Calculated properties

crystal  space group  case  measured  functional  remark  result
alpha-NiS  #194  +1% uniaxial strain along [1-100]  -  LDA  doubtful  Fermi-surface average of vF 3.576 10⁵ m/s
AuCu3-type YIn3  Pm-3m  -  -  r2SCAN  doubtful  Fermi-surface average of vF 6.780 10⁵ m/s
SnNb3  #221  -  -  PBEsol  doubtful  Fermi-surface average of vF 3.007 10⁵ m/s
L10 PdMn  #123  -  PdMn (CuAuI type, P4/mmm): ordered moment 4.4 μB (for Mn, 298 K, neutron diffraction)  r2SCAN  not the ground state  Fermi-surface average of vF 8.150 10⁵ m/s; spin polarization ratio near the Fermi energy -14.67 %; maximum local spin moment 4.160 Bohr magnetons
PbSiCSn  #25  on the lattice of GeSiCSn  -  LDA  doubtful  Fermi-surface average of vF 8.478 10⁵ m/s
AgMo  #65  +2% uniaxial strain along [001]  -  PBE  doubtful  Fermi-surface average of vF 4.944 10⁵ m/s
LaZrBr2  R3m  -  -  LDA (VWN)  -  Fermi-surface average of vF 1.023 10⁵ m/s
PbCuO2  #99  at 3 GPa  -  PBE+U  -  Fermi-surface average of vF 4.087 10⁵ m/s
4H-Ag  P63/mmc  +6.75% shear strain between [1-100] and [0001]  -  PW91  doubtful  Fermi-surface average of vF 12.99 10⁵ m/s
VMoN2  #123  at 20 GPa  -  PBEsol  -  Fermi-surface average of vF 4.747 10⁵ m/s
ZnAg  #166  -  -  r2SCAN  doubtful  Fermi-surface average of vF 12.48 10⁵ m/s
Mo2CuCo  P3m1  -  -  PBEsol  -  Fermi-surface average of vF 3.561 10⁵ m/s; spin polarization ratio near the Fermi energy -9.18 %; maximum local spin moment 0.691 Bohr magnetons
In2PSb  #166  -  -  LDA  doubtful  Fermi-surface average of vF 10.48 10⁵ m/s
α-MnTe  P63/mmc  -4.5% uniaxial strain along [0001], other dimensions held  unstrained MnTe (NiAs type, P63/mmc): ordered moment 5 μB (for Mn)  PBE  -  Fermi-surface average of vF 2.952 10⁵ m/s; maximum local spin moment 3.876 Bohr magnetons; strain-induced change in total energy 11.55 meV per atom; σ (uniaxial, tension positive) -3.270 GPa
HfN  P63mc  -  -  r2SCAN  doubtful  Fermi-surface average of vF 4.290 10⁵ m/s
Zr2SiGe  #47  -  -  PBEsol  doubtful  Fermi-surface average of vF 3.817 10⁵ m/s
GaSb  #123  -  -  r2SCAN  doubtful  Fermi-surface average of vF 11.40 10⁵ m/s
BePbSTe  R3m  -1.2% uniaxial strain along [11-20]  -  vdW-DF-cx  -  Fermi-surface average of vF 11.28 10⁵ m/s
LiPSe2  #123  -  -  WC  -  Fermi-surface average of vF 4.137 10⁵ m/s; Voigt–Reuss–Hill shear modulus 40.20 GPa; polycrystalline Young's modulus (Hill) 101.3 GPa; total energy with respect to the Cc structure 124.0 meV per atom; polycrystalline Poisson's ratio ν (Hill average) 0.259; polycrystalline longitudinal elastic wave velocity vl 5.264 km/s
Au  #229  -  -  RPBE  -  Fermi-surface average of vF 14.15 10⁵ m/s
Zn2Na  #191  at 16 GPa  -  r2SCAN  doubtful  Fermi-surface average of vF 10.30 10⁵ m/s
MoHfN2  #187  on the lattice of HfZrN2  -  RPBE  doubtful  Fermi-surface average of vF 3.245 10⁵ m/s
Pb2CGe  #160  +5.4% shear strain between [0001] and [1-100]  -  PBEsol  doubtful  Fermi-surface average of vF 7.865 10⁵ m/s
Sn2CGe  R3m  -  -  PBE  doubtful  Fermi-surface average of vF 6.569 10⁵ m/s